Calculated properties

| crystal | functional | electron SBH on Al(001) (r2SCAN, HSE06-corrected band edges) [eV] | ΦBp at the Al(001) contact (r2SCAN, HSE06 band edges) [eV] |
|---|---|---|---|
| tetragonal double perovskite barium yttrium tantalate | r²SCAN with HSE06's edges | 1.76 | 3.32 |